Simulation summary

With ωB97M-V//ωB97X-D3(BJ), we obtain for gaseous Y(OEt)3 (name: triethoxoyttrium) a contribution of yttrium 5s atomic orbitals to the molecular orbital holding the excess electron in the relaxed anion of 45 %, a contribution of yttrium 4d atomic orbitals to the molecular orbital holding the excess electron in the relaxed anion of 18 %, a fraction of the relaxed anion's excess-electron orbital outside the occupied free-atom shells of 34 % and a root-mean-square orbital radius r$_{rms}$ of the excess electron (relaxed anion) of 2.8 angstrom.